First-principles data

tricarbonyl(2,3-dimethylbutadiene)ruthenium adsorbed on TiN(111), with a full layer of O in the places of the next N, coverage 1.08 per nm², intact / rev-vdW-DF2 (remark: not checked against measurements; an idealized termination) / adsorption energy E_ads (negative = exothermic): -0.54 eV
MoOCl adsorbate on the Si termination of hexagonal MoSi2(10-11) / RPBE//rev-vdW-DF2 (remark: the same calculation in rev-vdW-DF2 missed its lab check) / E_ads (negative if bound): -3.91 eV / reaction energy to form it from solid molybdenum and gaseous HCl, H2O and H2: -1.17 eV